A Sb-for-Zr substitution (Sb_Zr) in baddeleyite (zirconia) (1 in 16) was studied in r²SCAN, where its lattice constant a equals 5.162 Å, its lattice constant b equals 5.222 Å, its lattice constant c equals 5.353 Å, its mean distance from the doped site to its 7 nearest neighbours equals 2.210 Å and its change in volume per atom equals 0.586 %.
Within PBEsol, a neutral Cu vacancy (V_Cu) (site 2 of 3) in AuCu6Sn5 [P-6m2] (36-atom cell, from the pure elements) is found to have a formation energy of 0.49 eV.
Cr4N [Fdd2] was studied in PBEsol, where its volume equals 10.2 Å³ per atom.
The (110) facet of Ni2B (dinickel boride) [Fm-3m] (8.5 Å film) was studied in r²SCAN, where its density of states within about 0.2 eV of the Fermi level equals 0.427 states/eV per atom.
Within r²SCAN, Ag3VTe4 [Pmn21] is found to have a lattice constant a of 8.732 Å, a lattice constant b of 7.616 Å and a lattice constant c of 7.398 Å.
Cs4RuO4(001) surface [I4/m] (11.8 Å film) was studied in PBEsol (remark: not the ground state), where its ionization energy equals 1.96 eV.
Within PBEsol, Tl2HSBr(100) surface [P21/m] (6.0 Å film) is found to have an ionization energy of 4.87 eV.
Mg2RhCoSb2 [Ibam] was studied in r²SCAN, where its magnetic moment equals 0.20 μB per atom.